bare (0001)-oriented cobalt surface, surface Co atom (bonded to 9 Co, and to As of the adsorbate; 0.1 Å above the adsorbate-free surface's top heavy atom) beside intact adsorbed AsH3, θ = 1.19 nm⁻² / RPBE ΔSCF on r2SCAN+rVV10 geometries (remark: its lab check passed, but had no case like this; its calibration, in a metal, may not carry over; at best metastable, as a reacted form is lower; about the mean of a spin-split line) / Co 2p3/2 core-level binding energy (CLBE, Fermi-level reference, aligned to one measured peak): 778.26 eV